Task: estimate the r²SCAN+U+rVV10 result for KMnInCl4 (#11).
Answer: formation energy relative to the convex hull 80 meV atom⁻¹ and crystal density 2.89 g/cm³

Q: What does r²SCAN give for RhPt3Cu2 (#123)?
A: The volume scaling exponent of the magnetic moment is 3.00 and the incompressibility K is 224 GPa.